Simulation summary

Calculations on Cs2KMn3F9 (#160) with PBE+U yield a mean atomic volume of 18.4 Å3/atom.
Calculations on IrCo2Pt (#119) (ε_biax = -0.5% in the (100) plane) with SevenNet-0 (machine-learned potential) yield a mean atomic volume of 13.0 Å3/atom.